Computed values

Ta2AlC/diamond(001) Schottky contact | r2SCAN | interface energy: 3.10 J m⁻²
ZrRh3/GaN(000-1) Schottky contact | r2SCAN | interface energy: 1.27 J m⁻²
NbC/GaN(10-10) Schottky contact | r2SCAN | interface energy: 1.47 J m⁻²
Cr3Si on Si(110), with segregated Er | r2SCAN | interface energy: 1.00 J m⁻²
Ni2Ga3/3C-SiC(001) Schottky contact | r2SCAN | interface energy: 2.12 J m⁻²
YGa/ZnSe(110) Schottky contact | r2SCAN | interface energy: -1.57 J m⁻²
Sc3Si5 on GaN(0001) | r2SCAN | interface energy: -0.37 J m⁻²
PdTe/ZnO(000-1) Schottky contact | r2SCAN | interface energy: 1.19 J m⁻²